DFT results

We ran HSE on ZnGa2GeAs4 [I-42m] and found that its theoretical band gap is 1.18 eV.
We ran r2SCAN+U on CsNiO2 [Cmce] and found that its largest atomic moment is 1.79 μB, its magnetisation is 0.00 T and its lead of parallel spins over the best other order is -53.3 meV per magnetic atom.